{"formula": "GeO2 on Ge(001)", "case": "interstitial H (charge -1; 1.0 Å into the amorphous GeO2 from the interface; nearest its centre are H at 0.0 Å, O at 1.0 Å and Ge at 2.0 Å) in a stack", "xc": "PBEsol on HSE06 geometries", "remark": "atoms' shifts narrowly missed their lab check; one small model of the interface; includes a wider rearrangement of the stack; atoms move off their sites; the H stays a proton, with its electrons on the stack's own atoms", "defect-induced initial-state O 1s binding-energy shift for one atom 3.0 Å from the defect center (2nd highest value among 3 site types at that distance) [eV]": -0.36, "initial-state O 1s core-electron binding energy shift (ΔCEBE) induced by the defect on one atom lying 3.0 Å from its centre, the highest in value of 3 classes at that radius [eV]": -0.29, "defect-induced initial-state ΔE_B(O 1s) for one atom at a distance of 3.2 Å from the defect center [eV]": 0.06, "defect-induced initial-state ΔE_B(O 1s) for one atom at a distance of 3.3 Å from the defect center [eV]": -0.16, "defect-induced initial-state ΔE_B(O 1s) for one atom at a distance of 3.4 Å from the defect center [eV]": -0.02, "defect-induced initial-state ΔE_B(Ge 2p) for one atom at a distance of 3.5 Å from the defect center [eV]": -0.39}
{"formula": "4H-SiC(11-20)/SiO2 interface structure", "case": "Si on C's site (charge +2; 0.3 Å into the 4H-SiC from the interface; nearest its centre are Si at 0.0 Å, O at 1.6 Å and C at 1.7 Å) in a stack", "xc": "PBEsol on HSE06 geometries", "remark": "atoms' shifts narrowly missed their lab check; one small model of the interface; includes a wider rearrangement of the stack; atoms move off their sites", "defect-induced initial-state ΔE_B(O 1s) for one atom at a distance of 1.6 Å from the defect center [eV]": 0.75, "defect-induced initial-state ΔE_B(C 1s) for one atom at a distance of 1.7 Å from the defect center [eV]": -2.06, "defect-induced initial-state ΔE_B(O 1s) for one atom at a distance of 1.8 Å from the defect center [eV]": 2.01, "defect-induced initial-state ΔE_B(C 1s) for one atom at a distance of 1.9 Å from the defect center [eV]": 0.40, "defect-induced initial-state ΔE_B(Si 2p) for one atom at a distance of 2.6 Å from the defect center [eV]": 1.41, "defect-induced initial-state ΔE_B(Si 2p) for one atom at a distance of 2.8 Å from the defect center [eV]": 0.89}
{"formula": "amorphous HfO2 film on a monolayer of WSe2", "case": "O vacancy with added H (charge +3; 0.9 Å into the amorphous HfO2 from the interface; nearest its centre are H at 0.0 Å, O at 1.0 Å and Se at 2.6 Å) in a stack", "xc": "PBEsol on HSE06+D3(BJ) geometries", "remark": "atoms' shifts narrowly missed their lab check; one small model of the interface; includes a wider rearrangement of the stack; an unsure alignment; atoms move off their sites; the passivant doesn't stay bonded at the defect", "defect-induced initial-state ΔE_B(O 1s) for one atom at a distance of 4.0 Å from the defect center [eV]": 0.61, "defect-induced initial-state ΔE_B(O 1s) for one atom at a distance of 4.2 Å from the defect center [eV]": 0.84, "defect-induced initial-state ΔE_B(Se 3d) for one atom at a distance of 4.2 Å from the defect center [eV]": 0.28}
{"formula": "SiO2-capped Si0.5Ge0.5(001) pseudomorphically strained to silicon", "case": "interstitial H (charge -1; 3.3 Å into the Si0.5Ge0.5 from the interface; nearest its centre are H at 0.0 Å, Si at 1.7 Å and Si at 2.3 Å) in a stack", "xc": "PBEsol on HSE06 geometries", "remark": "atoms' shifts narrowly missed their lab check; one small model of the interface; the alloy is an ordered stand-in", "defect-induced initial-state ΔE_B(O 1s) for one atom at a distance of 3.9 Å from the defect center [eV]": -0.39, "average initial-state Si 2p BE shift due to the defect for 3 atoms 4.3 Å from its center [eV]": -0.30}